Simulation summary

We ran DFT-LDA on Cd5ZnS5Se (P2) and found that its electron effective mass is 0.09 electron masses.
We ran DFT (PBE) on trigonal ZnCd2SeTe2 (P3m1) ((0001)-plane biaxial strain: -0.75%) and found that its electron effective mass is 0.05 electron masses.
We ran optB88-vdW on monoclinic ordered Ga0.125Al0.875P (Pm) (uniaxial [010] strain of -2%) and found that its electron effective mass is 0.34 electron masses.
We ran DFT (PBE) on monoclinic Ti3N2O3 (Cm) and found that its electron effective mass is 0.88 electron masses.
When strontianite (SrCO3) is calculated with DFT (PBEsol), the electron effective mass is 1.01 electron masses.
We ran rev-vdW-DF2 on ScGaN2 (R-3m) and found that its electron effective mass is 0.52 electron masses.
We ran DFT-LDA on orthorhombic PbMgF4 (Pmn21) and found that its electron effective mass is 1.33 electron masses.
When monoclinic Tl2CO3 (C2/m) is calculated with mBJ (remark: doubtful), the electron effective mass is 0.55 electron masses.
We ran PBE+D4 on orthorhombic CdSe5 (Pmn21) and found that its electron effective mass is 0.65 electron masses.
When tetragonal GeSc2Se2Te2 (I-4m2) ((001)-plane biaxial strain: -2.4%) is calculated with TASK, the electron effective mass is 0.46 electron masses.
When monoclinic NbYO4 (P21) ((001)-plane biaxial strain: -2%) is calculated with rev-vdW-DF2, the electron effective mass is 1.67 electron masses.
When cubic ZrO2 (Fm-3m) is calculated with DFT (PBEsol), the electron effective mass is 0.76 electron masses.